First-principles data

Calculations on Ca3Ni7SiGe in R3m with HSEsol yield a density of states within about 0.4 eV of the Fermi level of 0.351 states/eV per atom and an energy of mixing from Ca3Ni7Si2 and Ca3Ni7Ge2 in the R-3m structure of 3.072 meV/atom. With r2SCAN+SOC, we obtain for a neutral Hf vacancy (10-fold site) in Hf3P in Cmcm (24-atom cell) a density of states within about 0.4 eV of the Fermi level of 0.683 states/eV per atom. With r2SCAN+SOC, we obtain for a neutral Pd vacancy (6-fold site) in Sr3Pd8Au in C2/m (36-atom cell) a density of states within about 0.4 eV of the Fermi level of 0.554 states/eV per atom. Calculations on a neutral N vacancy in Mo3Ni2N in P4_132 (24-atom cell) with vdW-DF3-opt2 yield a density of states within about 0.4 eV of the Fermi level of 0.779 states/eV per atom. With r2SCAN+SOC, we obtain for a neutral C vacancy (next to 6 Nb) in Hf2TaNb3C6 in P-3m1 (48-atom cell) a density of states within about 0.4 eV of the Fermi level of 0.294 states/eV per atom. Calculations on neutral antisite Pd on the Ga sublattice in ZrPd6Ga in P4/mmm (32-atom cell) with DFT-PBEsol yield a density of states within about 0.4 eV of the Fermi level of 0.642 states/eV per atom. With r2SCAN+SOC, we obtain for Ge on a lattice site in bcc Au (1 in 32) a density of states within about 0.4 eV of the Fermi level of 0.285 states/eV per atom. With r2SCAN+rVV10, we obtain for Y2MnPt3Si4 in P-4m2 a density of states within about 0.4 eV of the Fermi level of 0.482 states/eV per atom.